Computed values

At the PBEsol+SOC level, PrCu2Ge2 (space group I4/mmm) shows a net magnetic moment μ of 0.41 μB/atom.